Relaxed structures from a DFT study of As on P's site at the In core of the 30° Shockley partial in InP (F-43m)

They can include metastable forms and reference structures, such as a clean host or a free molecule. Learned potentials proposed many of the starting structures, and made any amorphous part.

The defect in the dipole's cell (AsIn288P287, charge +2), relaxed in r2SCAN:
576
Lattice="22.3452 -20.4671 0.9988 21.172 20.4671 -0.9253 0 0 16.707" pbc="T T T"
P 13.01 9.777 -0.397
P 27.513 9.782 -0.253
In 15.437 10.621 -0.273
In 29.909 10.642 -0.336
P 15.468 13.188 -0.252
P 17.895 6.388 -0.223
P 25.143 6.376 -0.187
In 20.311 7.227 -0.187
In 27.541 7.232 -0.25
P 20.284 9.782 -0.207
In 22.696 10.629 -0.201
P 22.7 13.185 -0.166
In 17.894 14.034 -0.174
In 25.105 14.037 -0.199
P 22.81 2.967 -0.098
In 17.967 3.836 -0.15
In 25.208 3.824 -0.125
P 17.972 16.597 -0.077
P 25.131 16.591 -0.118
In 20.398 17.467 -0.059
In 15.86 0.441 0.039
In 22.947 0.416 0.042
P 13.523 -0.481 0.142
In 20.704 -2.982 0.177
In 13.549 -3.035 0.294
In 27.992 -2.995 0.252
P 30.527 -7.237 0.398
P 32.969 -3.757 0.386
In 11.177 -6.564 0.483
In 32.945 -6.352 0.491
P 11.227 -4.051 0.494
P 8.739 -7.285 0.622
In 6.349 -3.007 0.737
In 35.42 -3.018 0.812
P 6.392 -0.444 0.871
In 4.06 0.468 0.989
P 42.952 -0.44 1.101
P 35.723 -0.452 1.178
In 40.565 0.432 1.167
P 4.408 3.002 1.241
In 6.862 3.829 1.304
P 6.922 6.386 1.422
In 35.994 3.939 1.472
P 35.981 6.469 1.541
P 9.975 -0.638 1.631
In 33.556 0.678 1.581
In 9.361 7.196 1.621
P 11.894 2.918 1.72
P 33.572 3.159 1.695
In 31.146 7.289 1.715
P 31.136 9.829 1.737
In 11.796 10.654 1.67
In 14.304 3.82 1.849
P 14.247 6.377 1.769
P 28.759 6.406 1.839
P 16.655 9.784 1.826
In 26.308 10.632 1.842
In 28.792 3.86 1.883
P 21.523 6.378 1.909
In 16.669 7.224 1.856
In 23.93 7.228 1.899
P 23.903 9.781 1.885
In 19.076 10.627 1.882
P 19.095 13.187 1.915
P 26.306 13.185 1.874
In 21.511 14.041 1.933
P 19.183 2.975 1.959
P 26.419 2.971 1.972
In 21.591 3.824 1.977
P 21.572 16.599 2.023
In 23.984 17.467 1.997
P 24.19 -0.44 2.13
P 31.392 -0.432 2.097
In 12.245 0.408 2.145
In 19.347 0.427 2.141
In 26.583 0.421 2.106
In 21.951 -16.613 2.242
P 16.948 -0.428 2.188
P 19.537 -17.477 2.285
P 22.011 -14.057 2.331
In 24.429 -13.207 2.339
In 21.999 -6.389 2.343
P 21.931 -3.834 2.27
In 17.102 -2.98 2.301
In 24.341 -2.993 2.283
In 17.223 -13.172 2.385
P 17.208 -10.625 2.421
P 24.45 -10.648 2.373
In 19.619 -9.784 2.373
In 26.871 -9.807 2.42
P 19.588 -7.231 2.358
P 26.864 -7.242 2.392
In 14.754 -6.4 2.446
P 14.709 -3.846 2.409
P 29.252 -3.829 2.371
In 31.681 -2.994 2.432
In 29.286 -6.401 2.468
In 9.964 -3.102 2.476
P 31.727 -10.693 2.567
In 12.377 -9.811 2.563
P 12.358 -7.265 2.608
P 34.163 -7.232 2.607
In 7.534 -6.435 2.716
In 36.597 -6.419 2.825
P 7.561 -3.885 2.774
In 7.825 0.428 2.801
P 36.65 -3.845 2.91
In 39.099 -3.012 3.004
P 2.973 -0.44 3.098
P 39.299 -0.448 3.222
In 0.59 0.437 3.154
In 36.944 0.482 3.296
P 8.137 2.927 3.376
P 37.109 3.022 3.554
In 10.595 3.719 3.747
P 10.586 6.304 3.731
In 34.783 7.278 3.655
In 32.324 3.95 3.804
P 32.363 6.475 3.796
In 13.003 7.204 3.839
P 13.008 9.78 3.778
In 29.923 10.664 3.832
In 27.542 7.252 3.927
P 27.523 9.801 3.922
In 15.432 10.63 3.903
P 15.457 13.199 3.925
P 15.528 2.967 3.974
P 29.989 3.007 3.986
In 17.953 3.816 4.033
In 25.204 3.832 4.05
P 17.889 6.373 3.956
P 25.146 6.384 3.987
In 20.306 7.221 3.992
P 20.288 9.779 3.971
In 22.7 10.632 3.977
P 22.717 13.191 4.01
In 17.884 14.037 4.001
In 25.126 14.052 3.977
P 22.811 2.971 4.073
P 17.944 16.6 4.093
P 25.195 16.612 4.056
In 20.37 17.461 4.115
P 27.784 -0.451 4.22
P 20.583 -0.438 4.215
In 15.662 0.423 4.24
In 22.971 0.421 4.201
In 30.14 0.472 4.16
P 23.134 -17.474 4.329
In 25.557 -16.613 4.337
In 18.358 -16.601 4.383
P 25.629 -14.057 4.432
In 20.81 -13.197 4.424
P 23.213 -7.238 4.439
In 18.379 -6.393 4.449
P 18.317 -3.84 4.382
P 25.573 -3.842 4.388
In 20.717 -2.989 4.351
In 27.991 -3.005 4.434
P 13.223 -0.437 4.37
P 18.395 -14.047 4.466
In 28.055 -13.216 4.502
P 28.089 -10.653 4.521
P 20.818 -10.64 4.46
In 16.004 -9.794 4.522
In 23.234 -9.796 4.457
P 15.976 -7.246 4.517
In 25.631 -6.402 4.468
In 13.477 -2.986 4.475
P 13.602 -10.654 4.617
In 30.516 -9.815 4.636
P 30.526 -7.237 4.578
P 32.974 -3.77 4.573
In 11.115 -6.355 4.669
In 32.949 -6.365 4.675
P 11.059 -3.766 4.687
P 8.734 -7.255 4.795
In 6.438 -3 4.905
In 35.422 -3.009 5.001
P 6.738 -0.441 4.995
In 4.295 0.426 5.132
P 42.863 -0.443 5.273
In 40.48 0.437 5.34
P 35.694 -0.439 5.365
P 4.447 2.98 5.408
In 6.887 3.813 5.462
P 6.934 6.375 5.585
In 35.984 3.932 5.677
P 35.976 6.464 5.739
In 9.366 7.196 5.79
In 11.797 10.655 5.847
In 33.533 0.678 5.887
P 11.844 2.883 5.927
P 33.559 3.162 5.893
P 14.233 6.354 5.948
In 31.138 7.297 5.895
P 31.132 9.835 5.906
In 14.276 3.789 6.037
P 28.752 6.41 6.011
In 16.658 7.213 6.03
P 16.651 9.776 5.997
In 26.307 10.626 6.021
P 19.191 2.974 6.134
P 26.403 2.969 6.144
In 28.774 3.865 6.075
P 21.526 6.375 6.085
In 23.933 7.224 6.077
P 23.902 9.777 6.062
In 19.073 10.624 6.055
P 19.096 13.185 6.083
P 26.3 13.177 6.058
In 21.512 14.041 6.102
In 21.598 3.822 6.155
P 21.578 16.601 6.181
In 23.988 17.477 6.151
P 16.971 -0.437 6.286
P 24.155 -0.447 6.308
P 31.36 -0.446 6.28
In 19.364 0.425 6.277
In 26.538 0.419 6.283
In 21.933 -16.611 6.421
P 19.516 -17.478 6.464
P 22.001 -14.056 6.508
In 24.418 -13.201 6.518
P 24.445 -10.644 6.549
P 19.582 -7.234 6.543
In 21.994 -6.395 6.524
P 14.71 -3.856 6.535
P 21.923 -3.84 6.453
In 17.102 -2.988 6.458
In 24.331 -2.998 6.458
In 17.218 -13.175 6.571
P 17.204 -10.628 6.608
In 19.615 -9.787 6.555
In 26.868 -9.808 6.601
P 26.86 -7.245 6.57
In 14.759 -6.408 6.604
In 29.282 -6.405 6.65
P 29.242 -3.834 6.553
In 31.673 -3.005 6.615
In 12.106 0.4 6.566
P 31.729 -10.694 6.741
In 12.376 -9.817 6.698
P 12.361 -7.273 6.695
P 34.163 -7.233 6.791
In 7.528 -6.45 6.905
In 9.929 -3.102 6.916
In 36.593 -6.404 7.008
P 7.531 -3.905 6.996
P 36.638 -3.831 7.106
In 39.089 -3.007 7.186
P 2.996 -0.428 7.18
In 7.684 0.444 7.228
In 0.601 0.436 7.261
P 39.272 -0.445 7.415
In 36.9 0.463 7.542
P 8.093 2.962 7.578
P 9.934 -0.63 7.742
P 37.097 3.01 7.749
In 34.765 7.305 7.845
In 10.563 3.738 7.944
P 10.577 6.317 7.91
P 13.011 9.776 7.95
In 32.321 3.957 8.013
P 32.35 6.488 7.97
In 13 7.203 8.014
In 29.909 10.641 8.011
P 15.558 2.973 8.147
P 17.896 6.386 8.13
In 27.541 7.232 8.115
P 20.285 9.782 8.147
P 27.513 9.782 8.102
In 15.435 10.628 8.075
P 15.466 13.196 8.093
P 29.978 3.012 8.153
In 17.969 3.834 8.205
In 25.207 3.821 8.239
P 25.142 6.373 8.168
In 20.313 7.226 8.168
In 22.698 10.628 8.154
P 22.7 13.184 8.187
In 17.894 14.037 8.172
In 25.106 14.036 8.154
P 25.132 16.59 8.234
In 30.088 0.474 8.318
P 22.809 2.965 8.256
P 17.972 16.598 8.253
In 20.396 17.469 8.282
P 27.736 -0.453 8.375
P 20.542 -0.433 8.401
In 15.863 0.44 8.393
In 22.944 0.413 8.389
P 23.139 -17.477 8.492
In 25.565 -16.617 8.494
In 20.702 -2.985 8.529
P 13.525 -0.481 8.496
In 18.339 -16.608 8.568
P 18.393 -14.054 8.647
P 25.632 -14.061 8.597
In 20.805 -13.202 8.605
P 20.817 -10.647 8.638
In 23.231 -9.802 8.637
P 23.21 -7.246 8.616
In 18.366 -6.386 8.629
In 25.626 -6.407 8.646
P 18.296 -3.831 8.562
P 25.557 -3.85 8.561
In 13.55 -3.035 8.648
In 27.967 -3 8.607
In 28.062 -13.23 8.669
P 28.09 -10.664 8.695
In 15.989 -9.784 8.702
P 15.957 -7.232 8.699
P 32.978 -3.766 8.742
P 13.576 -10.615 8.797
In 30.517 -9.821 8.812
P 30.525 -7.243 8.756
In 11.178 -6.565 8.836
P 11.229 -4.051 8.848
In 32.945 -6.356 8.855
P 8.74 -7.287 8.971
In 6.349 -3.008 9.089
In 35.419 -2.935 9.196
P 6.393 -0.445 9.221
In 4.06 0.467 9.338
P 42.939 -0.437 9.431
In 40.547 0.429 9.488
P 35.59 -0.386 9.575
P 4.409 3 9.594
In 6.862 3.827 9.657
P 6.922 6.383 9.775
In 35.925 3.906 9.863
P 35.973 6.449 9.906
P 9.976 -0.639 9.985
In 9.361 7.193 9.974
In 11.799 10.645 10.02
P 11.894 2.918 10.073
P 33.523 3.13 10.054
P 14.246 6.377 10.121
In 31.137 7.305 10.074
P 31.132 9.843 10.088
In 14.304 3.82 10.202
P 28.76 6.393 10.195
In 16.669 7.225 10.207
P 16.655 9.785 10.173
P 23.904 9.779 10.24
In 19.075 10.63 10.233
In 26.309 10.631 10.198
P 26.305 13.185 10.229
P 19.186 2.975 10.315
P 26.423 2.967 10.331
In 21.596 3.821 10.335
In 28.809 3.84 10.278
P 21.526 6.376 10.264
In 23.934 7.224 10.257
P 19.094 13.19 10.264
In 21.509 14.043 10.283
In 23.981 17.468 10.347
P 31.249 -0.439 10.379
P 21.568 16.602 10.369
P 16.954 -0.427 10.543
P 24.167 -0.447 10.485
In 12.245 0.407 10.498
In 19.354 0.426 10.497
In 26.555 0.416 10.468
P 19.527 -17.483 10.634
In 21.94 -16.618 10.592
P 21.924 -3.84 10.623
In 24.333 -2.998 10.637
P 22.005 -14.062 10.683
In 17.207 -13.181 10.746
In 24.424 -13.214 10.692
P 24.442 -10.656 10.726
In 19.613 -9.79 10.728
P 26.851 -7.257 10.745
P 19.583 -7.236 10.712
In 21.994 -6.394 10.697
P 29.205 -3.854 10.718
In 17.105 -2.979 10.656
In 31.601 -2.949 10.715
In 33.499 0.664 10.686
P 17.203 -10.632 10.776
In 26.863 -9.817 10.774
In 14.755 -6.399 10.801
In 29.272 -6.416 10.822
P 14.711 -3.845 10.763
In 9.963 -3.103 10.83
P 31.728 -10.697 10.921
In 12.376 -9.808 10.92
P 12.359 -7.262 10.962
P 34.171 -7.246 10.957
In 7.534 -6.437 11.068
P 7.56 -3.887 11.128
In 36.6 -6.41 11.173
P 36.68 -3.844 11.248
In 7.822 0.426 11.155
In 39.124 -3.013 11.347
P 2.97 -0.44 11.443
In 0.584 0.435 11.492
P 39.363 -0.459 11.563
In 36.984 0.393 11.643
P 8.136 2.925 11.73
P 37.103 2.969 11.902
In 34.777 7.284 12.012
In 10.594 3.718 12.101
P 10.585 6.302 12.085
P 13.008 9.776 12.132
In 32.377 3.996 12.174
P 32.35 6.519 12.155
In 13.002 7.201 12.192
In 29.923 10.665 12.19
P 15.528 2.968 12.327
P 30.04 2.972 12.342
P 17.888 6.374 12.308
P 25.152 6.379 12.344
In 20.306 7.223 12.345
In 27.551 7.244 12.285
P 20.286 9.781 12.323
P 27.525 9.796 12.278
In 15.433 10.624 12.253
In 22.699 10.634 12.33
P 15.462 13.191 12.269
In 25.124 14.053 12.33
P 22.818 2.969 12.432
In 17.953 3.817 12.386
In 25.215 3.825 12.412
P 22.714 13.194 12.363
In 17.887 14.035 12.355
P 17.953 16.595 12.446
P 25.189 16.614 12.41
In 30.122 0.398 12.524
In 20.375 17.46 12.468
P 27.741 -0.455 12.584
P 20.588 -0.437 12.575
In 15.665 0.424 12.594
In 22.979 0.419 12.569
P 23.131 -17.476 12.676
In 18.327 -16.616 12.732
In 25.554 -16.616 12.688
P 25.559 -3.851 12.742
P 18.32 -3.838 12.737
In 20.72 -2.989 12.708
P 13.225 -0.435 12.724
P 18.394 -14.059 12.817
P 25.627 -14.06 12.785
In 20.805 -13.204 12.777
P 20.814 -10.646 12.814
In 23.23 -9.801 12.811
P 23.207 -7.244 12.793
In 18.381 -6.391 12.804
In 25.625 -6.409 12.823
In 13.478 -2.985 12.829
In 27.972 -3.001 12.789
In 28.053 -13.22 12.855
P 28.085 -10.658 12.874
In 16.006 -9.79 12.876
P 15.978 -7.242 12.871
P 30.522 -7.246 12.929
As 32.999 -3.731 12.891
P 13.605 -10.646 12.972
In 30.512 -9.82 12.989
In 11.114 -6.353 13.023
In 32.95 -6.386 13.023
P 11.059 -3.764 13.041
P 8.734 -7.253 13.15
In 6.435 -3.001 13.258
P 6.731 -0.441 13.348
In 35.526 -2.965 13.362
In 4.286 0.426 13.484
In 33.599 0.652 13.495
P 42.893 -0.447 13.626
In 40.516 0.433 13.686
P 35.859 -0.455 13.785
P 4.444 2.979 13.76
In 6.884 3.811 13.815
P 6.932 6.373 13.939
In 35.964 3.914 14.005
P 35.986 6.455 14.083
In 9.364 7.194 14.143
P 33.581 3.103 14.225
In 11.798 10.648 14.203
P 11.842 2.883 14.28
P 14.232 6.354 14.303
In 31.137 7.308 14.257
P 31.131 9.845 14.269
In 14.274 3.79 14.39
In 28.813 3.841 14.403
P 21.526 6.377 14.438
P 28.76 6.396 14.368
In 16.657 7.213 14.383
In 23.934 7.225 14.428
P 16.65 9.776 14.351
P 23.902 9.778 14.415
In 19.071 10.624 14.409
In 26.307 10.627 14.372
P 19.094 13.185 14.44
P 26.299 13.178 14.411
P 19.191 2.975 14.488
P 26.426 2.97 14.507
In 21.598 3.823 14.507
In 21.51 14.043 14.457
P 21.574 16.602 14.54
In 23.985 17.478 14.507
P 16.972 -0.436 14.641
P 31.491 -0.366 14.609
In 19.365 0.426 14.633
P 24.17 -0.444 14.681
In 26.559 0.419 14.662
P 19.52 -17.478 14.806
In 21.934 -16.612 14.77
P 21.928 -3.837 14.81
In 17.103 -2.986 14.812
In 24.338 -2.996 14.817
P 22.005 -14.056 14.859
In 17.219 -13.176 14.918
In 24.42 -13.2 14.87
P 24.447 -10.642 14.902
In 19.618 -9.786 14.908
P 19.585 -7.232 14.897
P 26.866 -7.24 14.921
In 21.996 -6.392 14.878
P 14.712 -3.854 14.888
P 29.247 -3.824 14.9
In 12.105 0.4 14.919
P 17.208 -10.627 14.96
In 26.869 -9.803 14.953
P 12.361 -7.269 15.049
In 14.76 -6.406 14.957
In 29.289 -6.392 14.996
In 31.652 -2.904 14.965
P 31.729 -10.696 15.095
In 12.376 -9.812 15.05
P 34.168 -7.242 15.145
In 7.527 -6.45 15.26
P 7.529 -3.905 15.35
In 9.927 -3.101 15.27
In 36.604 -6.431 15.357
P 36.683 -3.867 15.461
In 39.119 -3.009 15.55
P 2.998 -0.427 15.54
In 0.603 0.437 15.625
In 7.68 0.444 15.581
P 39.363 -0.455 15.788
In 37.011 0.473 15.85
P 8.091 2.962 15.932
P 9.932 -0.629 16.094
P 37.126 3.016 16.08
In 34.773 7.308 16.174
In 10.562 3.738 16.297
In 32.361 3.943 16.287
P 10.576 6.316 16.264
P 32.365 6.478 16.323
In 12.998 7.203 16.37
P 15.556 2.973 16.5
P 30.014 3.015 16.515
In 30.186 0.473 16.635
P 27.817 -0.44 16.748
P 23.138 -17.475 16.845
In 25.565 -16.616 16.848
P 20.544 -0.431 16.757
In 18.362 -16.601 16.914
P 18.298 -3.829 16.916
P 25.576 -3.838 16.92
P 25.633 -14.059 16.951
P 18.404 -14.048 16.995
In 20.815 -13.196 16.957
In 28.062 -13.227 17.022
P 28.091 -10.66 17.048
P 20.824 -10.641 16.991
In 23.238 -9.795 16.99
P 23.219 -7.238 16.97
In 18.368 -6.384 16.982
In 25.636 -6.398 16.998
P 13.579 -10.612 17.147
In 15.993 -9.782 17.052
P 15.959 -7.23 17.052
In 30.517 -9.817 17.163
